DFT results

formula; symmetry; case; method; remark; result
VCo3Si5; I-4m2; Pt substituting for Co (next to 8 Si), 1 in 12; r2SCAN meta-GGA; -; energy of substitution -0.53 eV
(11-20)-oriented TlSbTeO6 surface; P312, #149; 5.3 Å thick; HISS; doubtful: it includes the strain energy of another functional's geometry; specific surface energy 0.72 J m⁻²
Rh2BiPS2; P21; -; HSE06 hybrid DFT; -; atomic volume 17.2 A^3/atom
Co3MnHf2; R-3m, #166; neutral manganese vacancy defect, 24-atom host supercell; DFT (PBEsol); -; "average outward relaxation of the first-neighbor shell around the defect -0.018 Å; greatest distance moved by any host atom 0.029 Å"
RhMg2Ca8; C2/m, #12; -; DFT (PBEsol); -; atomic volume 32.5 A^3/atom
CaWF6; Fm-3m; -; PET-MAD-S 1.6 (machine-learned potential); -; incompressibility 63 GPa
fluorite-type In2Pt; -; -; vdW-DF3-opt2; -; electronic density of states near the Fermi level (within about 0.4 eV) 0.425 states/eV per atom
ZrGeSeTe3; Cmc2_1, #36; sheet, 1-layer slab; HISS+SOC; -; EA 3.65 eV